crystal & space group & theory & result \\
\hline
HfYLa$_{2}$P$_{4}$ & P2/m, #10 & r2SCAN meta-GGA & states at Fermi level with spin-orbit coupling 0.22 per eV per atom; cohesive energy with spin-orbit coupling 5.63 eV/atom \\
AuIr$_{3}$Sr$_{2}$Ge$_{4}$ & P$\bar{4}$m2, #115 & r2SCAN meta-GGA & states at Fermi level with spin-orbit coupling 0.59 per eV per atom \\
Pt$_{5}$RhSc$_{2}$ & Pbam, #55 & r2SCAN meta-GGA & states at Fermi level with spin-orbit coupling 0.79 per eV per atom; cohesive energy with spin-orbit coupling 5.90 eV/atom \\
Co$_{2}$RaP$_{2}$ & I4/mmm, #139 & r2SCAN meta-GGA & states at Fermi level with spin-orbit coupling 0.47 per eV per atom \\
Sn$_{7}$Mg$_{12}$Sr$_{2}$ & P$\bar{3}$, #147 & r2SCAN meta-GGA & states at Fermi level with spin-orbit coupling 0.13 per eV per atom \\
InAuZr$_{4}$C$_{2}$ & P$\bar{6}$m2, #187 & r2SCAN meta-GGA & states at Fermi level with spin-orbit coupling 0.55 per eV per atom \\
Pd$_{3}$MgSb$_{2}$ & C2/m, #12 & r2SCAN meta-GGA & states at Fermi level with spin-orbit coupling 0.37 per eV per atom \\
MgW2Rh9 & P4/mmm & r2SCAN meta-GGA & states at Fermi level with spin-orbit coupling 0.63 per eV per atom; cohesive energy with spin-orbit coupling 5.63 eV/atom \\